Calculated properties

formula, symmetry, theory, remark, "ρ_a(373 K), phonon-limited [μΩ-cm]", "ρ_b(373 K), phonon-limited [μΩ-cm]", phonon-limited electrical resistivity along c at 373 K [μΩ-cm], "phonon-limited electrical resistivity at 373 K, averaged over directions [μΩ-cm]"
BePd3, "Cmcm, no. 63", RPBE + Boltzmann transport, the same calculation in r2SCAN missed its lab check, 5.46, 8.17, 11.4, 7.62